Σ5 (001) twist grain boundary in fcc Rh
functional: PBEsol + Landauer transport
remark: the same calculation in r2SCAN missed its lab check
areal resistance: 0.420 fΩ m²
average electron reflection coefficient: 49.8 %
specific Landauer conductance (per unit area): 1.185 ×10¹⁵ S/m²

breakup of the free negative ion IF$_3$⁻ into IF$_2$ and F⁻ fragments
functional: ωB97M-V//ωB97X-D3(BJ)
remark: not checked against measurements
fragmentation energy at 0 K: 2.32 eV